When rhombohedral Sb2ScFeO6 (space group R3m) is calculated with SCAN (remark: not the ground state; doubtful), the electron effective mass is 3.09 m0.

We ran r2SCAN+D3(BJ)-ATM on triclinic Sn3Se2S4 (space group P-1) and found that its electron effective mass is 0.36 m0.

When a 2D sheet of tetragonal Sn3ZnO4 (space group I4mm) (3 ML) is calculated with PBE+D3(BJ), the electron effective mass is 0.52 m0.

We ran rev-vdW-DF2 on orthorhombic ordered Ge0.5Sn0.25Si0.25O2 (space group Immm) and found that its electron effective mass is 0.26 m0.

We ran DFT (PBE) on monoclinic InAl3Sc2N6 (space group Cm) and found that its electron effective mass is 0.54 m0.

We ran DFT-LDA on a 2D sheet of 3R-MoSSe (space group R3m) (thickness 1 layer) and found that its electron effective mass is 0.54 m0.

When orthorhombic ordered Al0.75In0.25Sb0.5As0.5 (space group Cmm2) is calculated with PBE+D3, the electron effective mass is 0.08 m0.

We ran DFT (PBE) on Cu4ZnHgSi2Se8 (space group C2) (remark: doubtful: the gap is so narrow that the bands may be inverted) and found that its electron effective mass is 0.05 m0.